DFT-PBEsol run on BaSrZr₂O₆ [P4/mmm], +0.8% axial strain in the [100] direction finished: energy relative to the unstrained cell = 0.805 meV/atom, uniaxial stress, positive in tension = 2.299 GPa
DFT-PBEsol run on SnSi₆C₇ [R3m], (0001) in-plane biaxial strain of +2% finished: hole mass (harmonic mean over directions) = 0.626 m_e, energy relative to the unstrained cell = 13.85 meV/atom, mean in-plane stress, positive in tension = 9.701 GPa
DFT-PBEsol run on YScInN3 [I4mm] finished: hole mass (harmonic mean over directions) = 0.378 m_e
WC run on SrAlSnH [P3m1] (remark: doubtful: it includes the strain energy of another functional's geometry) finished: formation energy = -0.50 eV per atom
GW (G0W0@PBE) run on BeZnS₂ [P3m1], (0001) in-plane biaxial strain of -1.5% finished: theoretical smallest direct gap = 4.352 eV
CHGNet 0.3.0 (machine-learned potential) run on Fe₂TiO₅ [Cmcm], (100) in-plane biaxial strain of +1.5% finished: energy relative to the unstrained cell = 2.879 meV/atom, mean in-plane stress, positive in tension = 2.460 GPa
PET-OMat-S (machine-learned potential) run on hexagonal RbMgF₃, (0001) in-plane biaxial strain of +2.4% finished: energy relative to the unstrained cell = 5.646 meV/atom, mean in-plane stress, positive in tension = 2.487 GPa
PBE+D3(BJ) run on ordered AgCl₀.₅I₀.₅ [P4mm] finished: density = 6.228 g/cm³, mean distance to the nearest neighbour = 2.721 Å, lattice constant a = 4.672 Å, lattice constant c = 4.618 Å, mean distance from the Ag site to its 8 nearest neighbours = 3.034 Å
SevenNet-l3i5 (machine-learned potential) run on Mg₂CdZnO₄ [P4/mmm], (001) in-plane biaxial strain of +3% finished: lowest optical phonon at the zone centre (negative if imaginary) = -63.83 cm⁻¹
DFT-PBE run on Na₂YAuCl₆ [Fm3̄m], external pressure of 6 GPa finished: volume = 26.0 Å³ per atom
DFT-PBE run on KNaPbN₂ [P4̄m2] finished: lattice constant a = 4.101 Å, lattice constant c = 6.442 Å, density = 4.557 g/cm³, mean distance to the nearest neighbour = 2.466 Å, shortest distance from Pb to its first shell of neighbours = 2.355 Å, longest distance from Pb to its first shell of neighbours = 2.355 Å
PET-OMat-S (machine-learned potential) run on TaNbC2 [Pmm2] finished: bulk modulus = 270 GPa
DFT-PBE run on BeZn2 [Amm2], -0.5% biaxial strain in the (100) plane finished: theoretical band gap = 0.00 eV
DFT-PBEsol run on ordered Cd₀.₅Zn₀.₅O [P3m1], using the HgZnO₂ cell parameters finished: mean distance to the nearest neighbour = 2.041 Å, mean distance from the Cd site to its 4 nearest neighbours = 2.199 Å
DFT-PBE run on ScAl₃O₆ [Cm], (100) in-plane biaxial strain of -0.5% finished: theoretical smallest direct gap = 4.290 eV
Stillinger-Weber (force field) run on ZnHg5S6 [Pm] finished: bulk modulus = 69 GPa